Computed values

Sn2GeTe3 [P31, No. 144]; r2SCAN; formation energy per atom: -0.18 eV/atom
Sn4O7F [Imm2, No. 44]; r2SCAN; formation energy per atom: -1.83 eV/atom
Ge3Te2 [P-3m1, No. 164]; r2SCAN+rVV10; formation energy per atom: 0.08 eV/atom
NdPt3B [P4mm, No. 99]; r2SCAN; formation energy per atom: -0.96 eV/atom
AgAuGa2Te4 [I-42m, No. 121]; r2SCAN+rVV10; formation energy per atom: -0.23 eV/atom
RuOsGa2Al2 [P4/mmm]; r2SCAN; formation energy per atom: -0.50 eV/atom
PdGaO2 [P63/mmc, No. 194]; r2SCAN; formation energy per atom: -1.43 eV/atom
Rb2K2CuCdSnAs [Pmma, No. 51]; r2SCAN; formation energy per atom: -0.31 eV/atom
Ca3YCoHf5Ti5SnO28 [P1]; r2SCAN+rVV10; formation energy per atom: -3.40 eV/atom
SrBr2 [Pbca, No. 61]; r2SCAN; formation energy per atom: -2.42 eV/atom; vs expt.: SrBr2 (P4/n): formation enthalpy = -717.6 kJ/mol (298 K)
AlTiB2O6 [C2/c]; r2SCAN+U; formation energy per atom: -3.00 eV/atom
BaGe2B6 [R3m]; r2SCAN; formation energy per atom: -0.13 eV/atom
ZnBe4O5 [P21, No. 4]; r2SCAN; formation energy per atom: -2.67 eV/atom
Cs3KSnO4 [P21/c, No. 14]; r2SCAN; formation energy per atom: -1.64 eV/atom
Ti3Cu3O [Fd-3m, No. 227]; r2SCAN; formation energy per atom: -0.91 eV/atom
NiTe2O5 [P-1]; r2SCAN+U; formation energy per atom: -1.15 eV/atom
Ta2V4O9 [P-3c1, No. 165]; r2SCAN+U; formation energy per atom: -2.64 eV/atom
Mo3C2 [Pnnm, No. 58]; r2SCAN; formation energy per atom: -0.06 eV/atom; vs expt.: Mo3C2 (phase not stated): formation enthalpy = -64 kJ/mol
LiNb3 [Cmme, No. 67]; PBEsol; formation energy per atom: 0.05 eV/atom
SrGe3Se4 [R3m, No. 160]; B3LYP; formation energy per atom: -0.73 eV/atom
ordered Ge0.25Si0.75C [Pmn21, No. 31]; HSEsol; formation energy per atom: -0.14 eV/atom
defect chalcopyrite HgIn2Te4 [I-4]; r2SCAN+rVV10; formation energy per atom: -0.38 eV/atom
1T-PtS2 [P-3m1, No. 164]; r2SCAN+rVV10; formation energy per atom: -0.44 eV/atom; vs expt.: formation enthalpy = -0.3831 eV/atom (hexagonal, 298 K)
Sr2RhCd [Fm-3m, No. 225]; r2SCAN; formation energy per atom: -0.15 eV/atom
CoMoO3(SeO3)·H2O [P-1]; r2SCAN+U; formation energy per atom: -1.39 eV/atom
Pb3Ta4O13 [R3m, No. 160]; r2SCAN; formation energy per atom: -2.64 eV/atom
InAlSe3 [Cm, No. 8]; r2SCAN+rVV10; formation energy per atom: -0.82 eV/atom
Ta6Mo2FeBe3 [P-3m1, No. 164]; r2SCAN; formation energy per atom: 0.03 eV/atom
BAsO3 [P212121, No. 19]; HSE06+D3; formation energy per atom: -1.81 eV/atom
Ba2Ga2GeP2N8 [Pmn21]; r2SCAN+rVV10; formation energy per atom: -0.85 eV/atom
Sc4Mo5C9 [P-6m2]; r2SCAN; formation energy per atom: -0.41 eV/atom
Tl4(TeO3)3 [R3, No. 146]; HSE06; formation energy per atom: -0.85 eV/atom